HSE06 + one-dimensional multiphonon theory predicts that S on O's site next to a vacancy of O in monoclinic HfO2 [P21/c] (on the O site with 3 Hf neighbours at a mean 2.08 Å and the O site with 3 Hf neighbours at a mean 2.08 Å, net spin 1 μB at charge +3 and 0 μB at charge +2, in a metastable form at charge +2) (remark: it has rearranged away from the named sites; one charge is never the lowest (negative U); the host also self-traps holes; the repulsion is overstated; such values missed their lab check badly, and real capture can be far faster) has a direct multiphonon hole capture cross-section at 300 K, charge state +2 of 8.4e-19 cm², a direct multiphonon hole capture cross-section at 150 K, charge state +2 of 2.4e-20 cm², a direct multiphonon hole capture cross-section at 450 K, charge state +2 of 4.1e-18 cm², a C_p (300 K, direct multiphonon capture, defect charge q = +2 before capture) of 5.5e-12 cm³/s and a thermal activation energy of σ_p near 300 K, hole capture by the defect in charge state +2 of 0.11 eV.